Calculated properties

| Compound | Space group | Theory | Remark | Result |
|---|---|---|---|---|
| monoclinic Cu3 K1 S2 | C2/m | r2SCAN shifted to the HSE06 gap | - | calculated excess of the optical onset over the energy gap 0.17 eV; E$_{onset}$ (direct absorption, α = 10/μm) 2.86 eV; direct absorption coefficient at 589 nm 3.2 per μm; ideal PCE at 0.5 μm absorber thickness (direct transitions only) 24.8 % |
| Zr3Sn2Se8 | C2/m | r2SCAN+rVV10 shifted to the HSE06 gap | - | calculated excess of the optical onset over the energy gap 0.35 eV; E$_{onset}$ (direct absorption, α = 10/μm) 1.61 eV; direct absorption coefficient at 589 nm 30 per μm; ideal PCE at 0.5 μm absorber thickness (direct transitions only) 21.1 % |
| monoclinic Ag3 P7 Sn1 | P2$_{1}$/m | r2SCAN shifted to the HSE06 gap | - | calculated excess of the optical onset over the energy gap 0.37 eV; E$_{onset}$ (direct absorption, α = 10/μm) 1.92 eV; direct absorption coefficient at 589 nm 18 per μm; ideal PCE at 0.5 μm absorber thickness (direct transitions only) 22.7 % |
| Ti2OF5 | P3221 | r2SCAN+U shifted to the HSE06 gap | - | calculated excess of the optical onset over the energy gap 0.28 eV; E$_{onset}$ (direct absorption, α = 10/μm) 1.72 eV; direct absorption coefficient at 589 nm 44 per μm; ideal PCE at 0.5 μm absorber thickness (direct transitions only) 23.3 % |
| orthorhombic Cu1 Na1 Se3 U1 | Cmcm | r2SCAN shifted to the HSE06 gap | - | calculated excess of the optical onset over the energy gap 0.37 eV; E$_{onset}$ (direct absorption, α = 10/μm) 2.46 eV; direct absorption coefficient at 589 nm 0.00 per μm; ideal PCE at 0.5 μm absorber thickness (direct transitions only) 13.4 % |
| NaOsBr6 | C2/c | r2SCAN+rVV10 shifted to the HSE06 gap | - | calculated excess of the optical onset over the energy gap 0.10 eV; E$_{onset}$ (direct absorption, α = 10/μm) 1.71 eV; direct absorption coefficient at 589 nm 35 per μm; ideal PCE at 0.5 μm absorber thickness (direct transitions only) 29.5 % |
| AsP5 | Cm | r2SCAN+rVV10 shifted to the HSE06 gap | - | calculated excess of the optical onset over the energy gap 0.04 eV; E$_{onset}$ (direct absorption, α = 10/μm) 2.42 eV; direct absorption coefficient at 589 nm 6.7 per μm; ideal PCE at 0.5 μm absorber thickness (direct transitions only) 22.5 % |
| orthorhombic Ge1 H2 I2 S1 | Cmc2$_{1}$ | r2SCAN+rVV10 shifted to the HSE06 gap | - | calculated excess of the optical onset over the energy gap 0.20 eV; E$_{onset}$ (direct absorption, α = 10/μm) 2.24 eV; direct absorption coefficient at 589 nm 0.00 per μm; ideal PCE at 0.5 μm absorber thickness (direct transitions only) 17.1 % |
| tetragonal Bi1 Cu2 O4 | I4$_{1}$/a | r2SCAN shifted to the HSE06 gap | - | calculated excess of the optical onset over the energy gap 0.05 eV; E$_{onset}$ (direct absorption, α = 10/μm) 1.63 eV; direct absorption coefficient at 589 nm 39 per μm; ideal PCE at 0.5 μm absorber thickness (direct transitions only) 30.5 % |
| rhombohedral Cu1 Fe2 Rh3 S8 | R3m | r2SCAN shifted to the HSE06 gap | - | calculated excess of the optical onset over the energy gap 0.35 eV; E$_{onset}$ (direct absorption, α = 10/μm) 1.16 eV; direct absorption coefficient at 589 nm 27 per μm; ideal PCE at 0.5 μm absorber thickness (direct transitions only) 18.3 % |
| tetragonal Cd2 Mg1 Te4 Zn1 | I$\bar{4}$ | r2SCAN shifted to the HSE06 gap+SOC | - | calculated excess of the optical onset over the energy gap 0.00 eV; E$_{onset}$ (direct absorption, α = 10/μm) 2.90 eV; direct absorption coefficient at 589 nm 0.74 per μm; ideal PCE at 0.5 μm absorber thickness (direct transitions only) 20.2 % |
| tetragonal Br10 Cd3 Rb4 | I4/mmm | r2SCAN+rVV10 shifted to the HSE06 gap | - | calculated excess of the optical onset over the energy gap 0.57 eV; E$_{onset}$ (direct absorption, α = 10/μm) 5.06 eV; direct absorption coefficient at 589 nm 0.00 per μm; ideal PCE at 0.5 μm absorber thickness (direct transitions only) 3.9 % |
| monoclinic Co1 La1 N3 | C2/m | r2SCAN shifted to the HSE06 gap | - | calculated excess of the optical onset over the energy gap 0.49 eV; E$_{onset}$ (direct absorption, α = 10/μm) 1.93 eV; ideal PCE at 0.5 μm absorber thickness (direct transitions only) 17.9 % |
| rhombohedral Br6 Cr1 Na2 Tl1 | R3 | r2SCAN+U+rVV10 shifted to the HSE06 gap | - | calculated excess of the optical onset over the energy gap 0.13 eV; E$_{onset}$ (direct absorption, α = 10/μm) 2.59 eV; direct absorption coefficient at 589 nm 0.00 per μm; ideal PCE at 0.5 μm absorber thickness (direct transitions only) 10.1 % |
| trigonal Bi2 Ca1 Sr2 | P$\bar{3}$m1 | r2SCAN+rVV10 shifted to the HSE06 gap | - | calculated excess of the optical onset over the energy gap 0.68 eV; E$_{onset}$ (direct absorption, α = 10/μm) 1.75 eV; direct absorption coefficient at 589 nm 22 per μm; ideal PCE at 0.5 μm absorber thickness (direct transitions only) 11.5 % |
| tetragonal Ag1 Li1 Te4 Tl2 | I$\bar{4}$ | r2SCAN+rVV10 shifted to the HSE06 gap | - | calculated excess of the optical onset over the energy gap 0.03 eV; E$_{onset}$ (direct absorption, α = 10/μm) 1.58 eV; direct absorption coefficient at 589 nm 39 per μm; ideal PCE at 0.5 μm absorber thickness (direct transitions only) 24.9 % |
| rhombohedral I1 Sr1 Te1 Tl1 | R3m | r2SCAN shifted to the HSE06 gap+SOC | - | calculated excess of the optical onset over the energy gap 0.15 eV; E$_{onset}$ (direct absorption, α = 10/μm) 3.19 eV; direct absorption coefficient at 589 nm 0.00 per μm; ideal PCE at 0.5 μm absorber thickness (direct transitions only) 8.2 % |
| monoclinic K3 Li1 O4 Pt1 | C2/c | r2SCAN shifted to the HSE06 gap | - | calculated excess of the optical onset over the energy gap 0.00 eV; E$_{onset}$ (direct absorption, α = 10/μm) 1.80 eV; direct absorption coefficient at 589 nm 0.043 per μm; ideal PCE at 0.5 μm absorber thickness (direct transitions only) 24.2 % |
| β-AgAlO$_{2}$ | - | r2SCAN shifted to the HSE06 gap | - | calculated excess of the optical onset over the energy gap 0.50 eV; E$_{onset}$ (direct absorption, α = 10/μm) 5.05 eV; direct absorption coefficient at 589 nm 0.00 per μm; ideal PCE at 0.5 μm absorber thickness (direct transitions only) 5.7 % |
| orthorhombic Cs1 Dy1 Mg1 Te3 | Cmcm | r2SCAN+rVV10 shifted to the HSE06 gap | 4f levels left out | calculated excess of the optical onset over the energy gap 0.13 eV; E$_{onset}$ (direct absorption, α = 10/μm) 3.04 eV; direct absorption coefficient at 589 nm 0.00 per μm; ideal PCE at 0.5 μm absorber thickness (direct transitions only) 11.9 % |
| triclinic Al2 Cd1 Se1 Te3 | P1 | r2SCAN+rVV10 shifted to the HSE06 gap | - | calculated excess of the optical onset over the energy gap 0.09 eV; E$_{onset}$ (direct absorption, α = 10/μm) 3.36 eV; direct absorption coefficient at 589 nm 0.00 per μm; ideal PCE at 0.5 μm absorber thickness (direct transitions only) 9.3 % |
| tetragonal F1 I1 K1 | I4/mmm | r2SCAN shifted to the HSE06 gap+SOC | - | calculated excess of the optical onset over the energy gap 0.54 eV; E$_{onset}$ (direct absorption, α = 10/μm) 4.35 eV; direct absorption coefficient at 589 nm 0.17 per μm; ideal PCE at 0.5 μm absorber thickness (direct transitions only) 10.5 % |
| triclinic Ca1 Cl8 Li2 Mn1 | P$\bar{1}$ | r2SCAN+U+rVV10 shifted to the HSE06 gap | - | calculated excess of the optical onset over the energy gap 0.11 eV; E$_{onset}$ (direct absorption, α = 10/μm) 2.36 eV; direct absorption coefficient at 589 nm 8.3 per μm; ideal PCE at 0.5 μm absorber thickness (direct transitions only) 25.8 % |
| trigonal Mo2 Se2 Te4 W1 | P3m1 | r2SCAN+rVV10 shifted to the HSE06 gap | - | calculated excess of the optical onset over the energy gap 0.88 eV; E$_{onset}$ (direct absorption, α = 10/μm) 1.67 eV; direct absorption coefficient at 589 nm 37 per μm; ideal PCE at 0.5 μm absorber thickness (direct transitions only) 6.7 % |
| rhombohedral S8 Tb3 Tl4 Y1 | R$\bar{3}$m | r2SCAN+rVV10 shifted to the HSE06 gap | 4f levels left out | calculated excess of the optical onset over the energy gap 1.15 eV; E$_{onset}$ (direct absorption, α = 10/μm) 3.74 eV; direct absorption coefficient at 589 nm 0.00 per μm; ideal PCE at 0.5 μm absorber thickness (direct transitions only) 1.6 % |
| triclinic Mg1 O18 Sr6 W4 | P1 | r2SCAN+U shifted to the HSE06 gap | - | calculated excess of the optical onset over the energy gap 0.06 eV; E$_{onset}$ (direct absorption, α = 10/μm) 3.60 eV; direct absorption coefficient at 589 nm 1.9 per μm; ideal PCE at 0.5 μm absorber thickness (direct transitions only) 13.8 % |
| orthorhombic Al1 In1 Mn1 S4 | Imma | r2SCAN shifted to the HSE06 gap | - | calculated excess of the optical onset over the energy gap 1.43 eV; E$_{onset}$ (direct absorption, α = 10/μm) 3.64 eV; direct absorption coefficient at 589 nm 0.097 per μm; ideal PCE at 0.5 μm absorber thickness (direct transitions only) 5.8 % |
| trigonal Br6 In1 Rb1 V1 | P$\bar{3}$1c | r2SCAN+U+rVV10 shifted to the HSE06 gap | - | calculated excess of the optical onset over the energy gap 0.19 eV; E$_{onset}$ (direct absorption, α = 10/μm) 2.91 eV; direct absorption coefficient at 589 nm 0.00 per μm; ideal PCE at 0.5 μm absorber thickness (direct transitions only) 4.4 % |
| rhombohedral Cd4 Cr1 O8 Pa1 | R3m | r2SCAN+U shifted to the HSE06 gap | - | calculated excess of the optical onset over the energy gap 0.08 eV; E$_{onset}$ (direct absorption, α = 10/μm) 2.93 eV; direct absorption coefficient at 589 nm 0.00 per μm; ideal PCE at 0.5 μm absorber thickness (direct transitions only) 14.0 % |
| monoclinic Pu1 Rb2 S4 Y1 | P2/m | r2SCAN+rVV10 shifted to the HSE06 gap | - | calculated excess of the optical onset over the energy gap 0.26 eV; E$_{onset}$ (direct absorption, α = 10/μm) 3.62 eV; direct absorption coefficient at 589 nm 0.13 per μm; ideal PCE at 0.5 μm absorber thickness (direct transitions only) 14.4 % |
| monoclinic Br1 I1 Na1 | C2/m | r2SCAN+rVV10 shifted to the HSE06 gap | - | calculated excess of the optical onset over the energy gap 0.96 eV; E$_{onset}$ (direct absorption, α = 10/μm) 3.48 eV; direct absorption coefficient at 589 nm 0.00 per μm; ideal PCE at 0.5 μm absorber thickness (direct transitions only) 2.9 % |
| rhombohedral Mg2 S8 V1 Y3 | R$\bar{3}$m | r2SCAN shifted to the HSE06 gap | - | calculated excess of the optical onset over the energy gap 0.21 eV; E$_{onset}$ (direct absorption, α = 10/μm) 4.06 eV; direct absorption coefficient at 589 nm 0.00 per μm; ideal PCE at 0.5 μm absorber thickness (direct transitions only) 12.6 % |